crystal & space group & functional & remark & calculated band gap [eV] \\
\hline
InSb3Te6 & R3m & HSE06+D3 & - & 0.00 \\
ordered InAs$_{0.5}$P$_{0.5}$ & #115 & G0W0 with spin-orbit coupling & - & 0.74 \\
Zr$_4$RhSi & #124 & r2SCAN & - & 0.00 \\
Nd3Cu3Sb4 & I-43d & r2SCAN+rVV10 & 4f levels left out & 0.32 \\